Computed values

An O atom (bonded to 2 In and 1 Ga; 2.46 Å from the defect) at interstitial H (charge -1; as a hydroxyl; nearest metals Zn at 2.4 Å, Zn at 2.5 Å, In at 2.6 Å, In at 2.8 Å and In at 3.0 Å) in amorphous In-Ga-Zn oxide (In:Ga:Zn = 2:1:1) was studied in LAK on r²SCAN geometries (remark: such values missed their lab check; a learned potential made the glass; metals trap two of the electrons, and in HSE06 such forms are almost never as stable as charge +1), where its ¹⁷O C_Q equals 4.12 MHz.